DFT results

Crystal, Symmetry, Case, Theory, Remark, Peak thermoelectric power factor per relaxation time at 300 K [×10¹⁰ W/(m K² s)], Peak thermoelectric power factor per relaxation time at 600 K [×10¹⁰ W/(m K² s)], Peak thermoelectric power factor per relaxation time at 900 K [×10¹⁰ W/(m K² s)]
triclinic NaAu(IO₃)₄, "P1, No. 1", electron carriers, r²SCAN+SOC, -, 11, 11, 8.7
cubic ZnRh₂Se₄, "Fd3̄m, No. 227", free holes, HSE06+SOC, -, 16, 30, 33
VO2F, Pnma, holes, HSE06+SOC, -, 19, 36, 47
monoclinic Ba₃SnP₃, "P2₁/c, No. 14", electron carriers, r²SCAN+SOC, "The undoped crystal's own electrons and holes change the coefficient by 10 μV/K or more up to 10¹⁸ per cm³ at 900 K, and the second set's often at heavier doping and lower temperature too. Those values hang on the gap, and on giving electrons and holes the same relaxation time. r2SCAN usually makes a gap too narrow. HSE06 gives these bands a gap of 1.37 eV", 6.6, 13, 17